First-principles data

When bare Ru(10-10) following hydrogen adsorption, 2.2 × 10¹⁴ cm⁻² H added (0.92 nm² cell) is calculated with r2SCAN+rVV10 (remark: from a provisional projection; its electronic state is in doubt; r2SCAN+rVV10's magnetism here may be an artefact), the mean H-Ru ICOHP (added H bonded to 2 Ru) is -2.14 eV and the mean H-Ru bond order ICOBI (added H bonded to 2 Ru) is 0.33.